compound & symmetry & case & theory & remark & result \\
\hline
CoCuAl$_{2}$ & Cmme & - & MACE-MPA-0 (machine-learned potential) & - & ΔH$_{f}$ -0.39 eV per atom \\
Ta$_{8}$Sn & I4/mmm & (100)-oriented surface, d$_{slab}$ = 14.7 Å & r2SCAN+SOC & - & density of states within about 0.2 eV of the Fermi energy 1.017 states/eV per atom \\
BaRhAg$_{2}$In$_{4}$ & R$\bar{3}$m & (11$\bar{2}$0)-oriented surface, d$_{slab}$ = 9.2 Å & PET-OMat-S (machine-learned potential) & - & surface energy 0.55 J m-2 \\
CuHg$_{2}$InSe$_{4}$ & Cm & (010)-oriented surface, d$_{slab}$ = 6.3 Å & PBEsol+D3 & doubtful: it includes the strain energy of another functional's geometry & surface energy 0.53 J m-2 \\
Fe$_{2}$CoPt & I$\bar{4}$m2 & neutral Co-on-Pt antisite defect ($\mathrm{Co_{Pt}}$), 36-atom simulation cell & r2SCAN+rVV10 & - & density of states within about 0.4 eV of the Fermi energy 0.721 states/eV per atom; spin polarisation in the vicinity of the Fermi level -64.06 %; net spin magnetization integrated over the cell 75.25 μ_B; largest on-site spin moment 3.130 μ_B \\
Al3GaSi2O10 & Cm & - & r2SCAN meta-GGA & - & crystal density 4.046 g/cm^3; mean nearest-neighbor separation 1.783 Å; lattice parameter a 9.308 Å; length of lattice vector b 3.534 Å; unit-cell parameter c 9.153 Å; ∠(a, c) of the conventional cell 90.34 ° \\
SrThCl6 & R-3 & - & SOGGA & - & calculated band gap 4.94 eV \\
Ti$_{3}$Ni$_{5}$ & P4/mmm & (110)-oriented surface, d$_{slab}$ = 4.3 Å & DFT (PBEsol) & - & work function φ 4.27 eV \\
Ir$_{2}$Cu$_{3}$Al$_{5}$ & C2/m & - & r2SCAN meta-GGA & - & density of states within about 0.4 eV of the Fermi energy 0.291 states/eV per atom \\
SrMnTeO$_{6}$ & P312 & neutral interstitial Sr ($\mathrm{Sr_{i}}$), 27-atom simulation cell & mTASK & - & net spin magnetization integrated over the cell 11 μ_B; largest on-site spin moment 3.884 μ_B \\
BaMg$_{4}$Ge$_{2}$Si & P4/mmm & neutral vacancy on the Ge sublattice ($\mathrm{V_{Ge}}$), 32-atom cell, chemical potentials of the pure elements & DFT (PBEsol) & - & defect formation energy 1.81 eV \\
Mg3PdAl3Ge2 & P-62m & (10-10) surface, 17.5 Å film & DFT-LDA & - & density of states within about 0.2 eV of the Fermi energy 0.302 states/eV per atom \\
Pt9Sn2Bi & P4/mmm & neutral Sn vacancy, 24-atom cell & optB88-vdW & - & density of states within about 0.4 eV of the Fermi energy 0.561 states/eV per atom \\
orthorhombic germanium(II) sulfide & - & Ge-site Bi ($\mathrm{Bi_{Ge}}$), site fraction 1/16 & r2SCAN+rVV10 & doubtful & substitution energy E$_{sub}$ 0.69 eV \\
YCoBN & P4/nmm & - & MVS & - & density of states within about 0.4 eV of the Fermi energy 0.307 states/eV per atom \\
TiCoNiZn & F$\bar{4}$3m & (110)-oriented surface, d$_{slab}$ = 10.2 Å & HISS & - & calculated band gap 0.00 eV \\
Cu2ZnCl4 & I-42m & (101) surface, 14.2 Å film & PET-OMat-S (machine-learned potential) & - & surface energy 0.07 J m-2 \\
BaMg$_{2}$AgIn & I4mm & neutral vacancy on the In sublattice ($\mathrm{V_{In}}$), 45-atom cell, chemical potentials of the pure elements & DFT-LDA & doubtful: it includes the strain energy of another functional's geometry & defect formation energy 1.24 eV \\
Rb$_{14}$BaAu$_{5}$Br$_{10}$ & I4/m & - & r2SCAN meta-GGA & - & calculated largest energy gap near the Fermi level 3.038 eV; calculated ε(lowest unoccupied) − ε(highest occupied) 0.000 eV \\
CaYO$_{2}$Cl & C2/m & Cl-site S ($\mathrm{S_{Cl}}$), site fraction 1/6 & r2SCAN+D3(BJ)-ATM & - & net spin magnetization integrated over the cell 1 μ_B; largest on-site spin moment 0.643 μ_B \\
CaNi$_{4}$Sb$_{2}$ & I4/mcm & - & DFT (PBEsol) & without LO-TO splitting & highest optical phonon frequency at Γ 272 1/cm \\
InAl$_{4}$As$_{2}$Sb$_{3}$ & Cm & neutral Sb-on-As antisite defect ($\mathrm{Sb_{As}}$) (site 2 of 2), 30-atom simulation cell & PBEsol+D3(BJ) & - & calculated largest energy gap near the Fermi level 1.006 eV; calculated ε(lowest unoccupied) − ε(highest occupied) 1.006 eV \\
Be$_{2}$Cu$_{4}$SnGeS$_{8}$ & C2 & - & r2SCAN meta-GGA & - & mean Ge–neighbor distance (4 nearest neighbors) 2.267 Å; mean Sn–neighbor distance (4 nearest neighbors) 2.411 Å \\
rock-salt thorium(IV) carbide & Fm$\bar{3}$m & (001)-oriented surface, d$_{slab}$ = 10.6 Å & rev-vdW-DF2 & - & density of states within about 0.2 eV of the Fermi energy 0.373 states/eV per atom \\
In5Sb3S3 & Pmm2 & - & WC & doubtful: it includes the strain energy of another functional's geometry & ΔH$_{f}$ -0.22 eV per atom \\
Ir$_{2}$Rh$_{7}$ & P$\bar{3}$1m & - & r2SCAN meta-GGA & - & volume 13.8 Å^3/atom \\
Ag$_{6}$Al & C2/m & Ag-site Pt ($\mathrm{Pt_{Ag}}$) (next to 11 Ag and 1 Al), site fraction 1/24 & r2SCAN+SOC & - & substitution energy E$_{sub}$ -0.37 eV \\
Rh$_{5}$Pt$_{4}$ & I4/mmm & (001)-oriented surface, d$_{slab}$ = 5.8 Å & HSE06 hybrid DFT & doubtful & density of states within about 0.2 eV of the Fermi energy 0.987 states/eV per atom \\
Zr$_{2}$TiNbN$_{4}$ & P4mm & (110)-oriented surface, d$_{slab}$ = 4.4 Å & r2SCAN+SOC & - & work function φ 2.70 eV \\
CsTlCl$_{2}$ & R3m & - & DFT (PBEsol) & - & bulk modulus 18 GPa \\
La$_{2}$Pd$_{2}$SiAs & P$\bar{6}$m2 & (11$\bar{2}$0)-oriented surface, d$_{slab}$ = 6.4 Å & r2SCAN meta-GGA & - & surface energy 1.31 J m-2 \\
ZrMo$_{4}$ & - & film, in (100) orientation,, ~7 Å slab cut parallel to the {210} planes of the cubic parent structure & HSE06 hybrid DFT & - & work function φ 4.36 eV \\